First-principles data

Q: What does r²SCAN give for the F-43m phase of BAs with Zn-for-B substitution at 6.25% of the B positions (doping level 2.3×10²¹ cm⁻³) (periodic dopant array, charge state q = 0, cell fixed to the undoped r2SCAN lattice, local symmetry -43m) (remark: not checked against measurements)?
A: The average Zn nearest-neighbor distance is 2.268 Å, the Zn off-center displacement is 0.00 Å and the mean NN distance d_NN of the replaced atom (undoped host) is 2.072 Å.